{"compound": "alpha-quartz SiO2", "space_group": "P3_221, no. 154", "system": "(B_Si + P_Si) complex, charge 0, atom: P with 4 O at 1.46 to 1.58 Å, part of the defect", "method": "PBEsol ΔSCF on r2SCAN geometries", "remark": "such values missed their lab check, which had only other elements", "core-level P 2p binding-energy shift (relative to P on Si's site at charge +1) [eV]": -2.33}
{"compound": "InP", "system": "H_i defect, charge -1, atom: P with 4 In at 2.53 to 2.56 Å, 3.0 Å from the defect", "method": "r2SCAN ΔSCF", "remark": "such values missed their lab check, which had only other elements; one k-point can split like atoms by about 0.3 eV", "core-level P 2p binding-energy shift (relative to the perfect crystal) [eV]": -0.43, "initial-state part of the P 2p shift (relative to the perfect crystal) [eV]": -0.42, "final-state (screening) part of the P 2p shift (relative to the perfect crystal) [eV]": -0.01}
{"compound": "wurtzite GaN", "space_group": "P63mc", "system": "P on N's site next to interstitial H, charge +1, atom: P with 4 Ga at 2.18 to 2.25 Å, part of the defect", "method": "r2SCAN ΔSCF", "remark": "such values missed their lab check, which had only other elements", "core-level P 2p binding-energy shift (relative to P on Ga's site at charge +2) [eV]": -5.41, "initial-state part of the P 2p shift (relative to P on Ga's site at charge +2) [eV]": -4.92, "final-state (screening) part of the P 2p shift (relative to P on Ga's site at charge +2) [eV]": -0.49}
{"compound": "Ge", "system": "(As_Ge + P_Ge) complex, at the measured lattice, charge 0, atom: P with 3 Ge at 2.33 to 2.34 Å, part of the defect", "method": "HSE06 ΔSCF on r2SCAN geometries", "remark": "such values missed their lab check, which had only other elements; one k-point can split like atoms by about 0.3 eV", "core-level P 2p binding-energy shift (relative to P on Ge's site at charge +1) [eV]": -1.51}
{"compound": "ZnO", "system": "P_O defect, charge -1, atom: P with 4 Zn at 2.21 Å, part of the defect", "method": "HSE06 ΔSCF on r2SCAN geometries", "remark": "such values missed their lab check, which had only other elements", "core-level P 2p binding-energy shift (relative to P on Zn's site at charge +3) [eV]": -9.26}
{"compound": "GaP grown pseudomorphically on Si(001)", "system": "P atom (bonded to 4 Ga at 2.36 to 2.37 Å; 6.8 Å into the GaP from the interface) in a stack", "method": "HSE06 ΔSCF", "remark": "atoms' shifts narrowly missed their lab check; one small model of the interface", "core-level P 2p binding-energy shift (relative to the mean line inside the GaP) [eV]": -0.01}
{"compound": "zinc-blende SiGe", "space_group": "F-43m", "system": "P on Ge's site next to P on Si's site, an ordered alloy, charge 0, atom: P with 3 Si at 2.24 to 2.26 Å, part of the defect", "method": "PBEsol ΔSCF on r2SCAN geometries", "remark": "such values missed their lab check, which had only other elements; one k-point can split like atoms by about 0.3 eV", "core-level P 2p binding-energy shift (relative to P on Ge's site at charge +1) [eV]": -1.46}
{"compound": "beta-Si3N4", "space_group": "P6_3/m, no. 176", "system": "(Ge_Si + P_Si) complex, charge -1, atom: P with 3 N at 1.73 to 1.77 Å, part of the defect", "method": "HSE06 ΔSCF on r2SCAN geometries", "remark": "such values missed their lab check, which had only other elements", "core-level P 2p binding-energy shift (relative to P on Si's site at charge +1) [eV]": -3.45}